First-principles data

When AlNbMoO7 [P1, No. 1] is calculated with r²SCAN+rVV10, the magnetization M is 0.00 μ_B/atom.
When Rh2Pd3Bi4 [Cmcm] is calculated with r²SCAN+rVV10, the volume per atom is 20.5 Å3/atom.
When Ca2CoAlO5 [P21/c] is calculated with r²SCAN+U, the density is 3.86 g/cc and the formation energy ΔEcp relative to the most competing phases is 37 meV per atom.
When Cu9Mg8Fe3Sb4O27 [P-62m] is calculated with r²SCAN+U (remark: the magnetic order is undecided), the magnetization M is 0.10 μ_B/atom.
When Mg2TiNbO5N [P-1] is calculated with r²SCAN, the density is 4.37 g/cc, the formation energy ΔEcp relative to the most competing phases is 40 meV per atom and the cohesive energy (E_coh) is 6.13 eV atom⁻¹.
When La2VTe4 [P21/m, No. 11] is calculated with r²SCAN+rVV10 (remark: the magnetic order is undecided), the maximum local moment m_max is 2.55 μ_B, the μ0M is 0.00 T, the spin polarization ratio at the Fermi energy (absolute value) is 0.00 % and the ferromagnetic stabilization energy relative to the lowest competing magnetic order is -143 meV per magnetic atom.
When InAl3N4 [Cm, No. 8] is calculated with HSE, the theoretical direct band gap is 3.50 eV.
We ran HSE on Ni2HfO3(O2) [Pnnm, No. 58] and found that its E_f is -1.97 eV atom⁻¹.
When CoSnSi2 [P-3, No. 147] is calculated with r²SCAN, the E_f is -0.22 eV atom⁻¹.
We ran r²SCAN+U on La3MoO6 [R-3, No. 148] and found that its theoretical direct band gap is 2.96 eV.
When ZrMo2N4 [Immm, No. 71] is calculated with r²SCAN, the magnetization M is 0.00 μ_B/atom.
We ran r²SCAN on Mn2Pd4As [P-4m2] and found that its volume per atom is 15.9 Å3/atom.
When Nb7Ge3 [Pnma, No. 62] is calculated with r²SCAN, the density is 8.30 g/cc, the formation energy ΔEcp relative to the most competing phases is 34 meV per atom, the cohesive energy (E_coh) is 6.09 eV atom⁻¹ and the total DOS at the Fermi energy is 0.37 per eV per atom.
We ran HSE on K8SrCdW4ReO20(AsO4) [P1, No. 1] and found that its volume per atom is 19.5 Å3/atom.
We ran r²SCAN on Mn2PdGa [I4/mmm, No. 139] and found that its incompressibility is 115 GPa.
We ran r²SCAN on ScSbO4 [Cmmm, No. 65] and found that its theoretical band gap Eg is 2.35 eV.